[DFT (r2SCAN)] Rh2AuAl (P4/mmm): energy of formation = -0.39 eV/atom